| crystal | symmetry | system | method | remark | surface formation energy [J m-2] |
|---|---|---|---|---|---|
| La2SiO5 | P21/c | (100) surface | r2SCAN | - | 0.93 |
| monoclinic CdCu2SiTe2S2 | No. 5 | (100)-oriented surface | r2SCAN | may be polar | 0.77 |
| Sr2SnSe4 | Ama2 | (001) surface | r2SCAN+rVV10 | - | 0.56 |
| Ir3Si | I4/mcm | (112) surface | PBEsol | - | 2.97 |
| YbHg2 | P6/mmm | (10-11) surface | r2SCAN | - | 0.72 |
| chalcopyrite GaInP2 | - | (102)-oriented surface | r2SCAN | - | 0.79 |
| monoclinic CuIrLa2 | No. 11 | (100)-oriented surface | r2SCAN | - | 0.68 |
| tetragonal ZrHf2GeO8 | No. 121 | (100)-oriented surface | r2SCAN | - | 1.66 |
| KTbCdTe3 | Cmcm | (041) surface | r2SCAN+rVV10 | - | 0.38 |
| layered LiCrO2 | R-3m | (0001) surface | r2SCAN+U | - | 1.15 |
| trigonal Sc3Sb2S | No. 164 | (10-12)-oriented surface | r2SCAN+rVV10 | - | 0.69 |
| monoclinic CuNiZr2 | No. 11 | (012)-oriented surface, no spin | r2SCAN | - | 1.78 |